{"formula": "OH-terminated amorphous HfO2 (6.7 OH nm⁻²)", "case": "surface Hf atom (bonded to 6 O, and to O of the adsorbate; 3.3 Å below the adsorbate-free surface's top heavy atom) beside intact adsorbed EtOH, coverage 0.84 per nm²", "xc": "PBEsol ΔSCF on r2SCAN+rVV10 geometries", "remark": "its lab check passed, but had no case like this; one small patch, and a learned potential made the glass; its calibration, in a metal, may not carry over; less sure for a transition metal in a compound", "Hf 4f7/2 BE (vs. E_vac of the adsorbate-free surface, one-point calibration to experiment) [eV]": 20.45}